Calculated properties

1. CeRhZn2 (Cmcm), (1 1 2) face: r²SCAN surface energy 1.14 J/m2
2. Fe5Ir (Cmmm), (0 0 1) face: r²SCAN surface energy 2.52 J/m2
3. BaMn4O8 (I4/m), (2 1 1) face: r²SCAN surface energy 0.88 J/m2
4. IrGe32Si31 (P-43m), (2 1 1) face: r²SCAN surface energy 1.31 J/m2
5. K2Mg3SiP4 (Ibam), (001) surface: r²SCAN surface energy 0.27 J/m2
6. Na2BSO4F3 (P-1), (1 0 0) face: r2SCAN+rVV10 surface energy 0.30 J/m2
7. CaV2O6 (Pbcn), (010) surface: r²SCAN surface energy 0.59 J/m2
8. Mg2IrGe2 (C2/m), (001) surface: r²SCAN surface energy 0.90 J/m2
9. Nb2Mn3Ir (P6_3/mmc), (10-10) face: r²SCAN surface energy 2.18 J/m2
10. tin telluride (SnTe) (R3m), (11-20) face: r²SCAN surface energy 0.27 J/m2
11. CaZn2Si2 (C2/m), (111) surface: r2SCAN+rVV10 surface energy 0.88 J/m2
12. 4H-silicon carbide (P6_3mc), (10-10) face: r²SCAN surface energy 3.17 J/m2; vs measured: SiC (phase not stated): mean surface energy = 2.8 J/m² (ceramic)
13. Rb2PdSe2 (Immm), (0 0 1) face: r2SCAN+rVV10 surface energy 0.50 J/m2
14. Co17Ni12 (I-43m), (1 1 0) face: r²SCAN surface energy 2.22 J/m2
15. CaYRuH6 (F-43m), (1 1 1) face: r²SCAN surface energy 0.74 J/m2
16. TiNb3Ni12 (Pmm2), (0 0 1) face, spin-restricted: r²SCAN surface energy 2.35 J/m2
17. CsPb2I5 (I4/mcm), (3 1 0) face: r2SCAN+rVV10 (remark: perhaps lowered by a distortion) surface energy 0.26 J/m2
18. BiSn7O16 (Immm), (010) surface: r²SCAN surface energy 0.96 J/m2
19. CrB-type nickel monoboride, (0 1 0) face, spin-restricted: r²SCAN surface energy 1.96 J/m2
20. Si2Se (Pmmn), (001) surface: r²SCAN surface energy 0.08 J/m2
21. Li5Nb6O18 (P1), (2 -1 0) face: r²SCAN surface energy 0.85 J/m2
22. MgSc6S8 (P-1), (1 1 -2) face: r²SCAN surface energy 0.61 J/m2
23. Ba8Sr7Bi8In8RhO48 (P1), (1-11) surface: r²SCAN surface energy 0.93 J/m2
24. CaZn(CO3)2 (R-3), (0001) surface: r²SCAN surface energy 0.74 J/m2